Within r2SCAN meta-GGA, Ag6Au5 [No. 12] is found to have a calculated energy gap of 0.00 eV.

NaScV2O7 [C2] was studied in r2SCAN meta-GGA, where its ΔE_f equals -2.86 eV per atom.